## amorphous InGaO_x (In/Ga = 1/5), Ga atom (bonded to 4 O; 3.18 Å from the defect) at an O vacancy (charge 0; the missing O was bonded to 3 Ga; nearest metals Ga at 1.5 Å, Ga at 1.8 Å, Ga at 2.1 Å, Ga at 3.2 Å and Ga at 3.5 Å)
LAK on r2SCAN geometries results
remark: such values missed their lab check; a learned potential made the glass
⁷¹Ga quadrupole coupling C_Q (eQV_zz/h): -20.4 MHz

## amorphous Ga2O3, Ga atom (bonded to 4 O at 1.78 to 1.88 Å), defect-free, quenched sample 2
r2SCAN meta-GGA results
remark: such values missed their lab check; a learned potential made the glass
⁷¹Ga quadrupole coupling C_Q (eQV_zz/h): 22.3 MHz
EFG tensor asymmetry: 0.27

## a-InGaZnO4 at a low density of 4.75 g/cm³, Ga atom (bonded to 4 O at 1.80 to 1.92 Å), defect-free, quenched sample 1
HSE06 on r2SCAN geometries results
remark: such values missed their lab check; a learned potential made the glass
⁷¹Ga quadrupole coupling C_Q (eQV_zz/h): -22.7 MHz

## a-InGaZnO (In:Ga:Zn = 1:3:2), Ga atom (bonded to 5 O; to 4 O without the defect; 2.24 Å from the defect) at an O vacancy holding one H (charge +1; as H on metal; the missing O was bonded to 3 Ga; nearest metals Ga at 1.7 Å, Ga at 2.0 Å, Ga at 2.2 Å, Ga at 3.5 Å and Ga at 3.5 Å)
r2SCAN meta-GGA results
remark: such values missed their lab check; a learned potential made the glass
⁷¹Ga quadrupole coupling C_Q (eQV_zz/h): -22.8 MHz
EFG tensor asymmetry: 0.62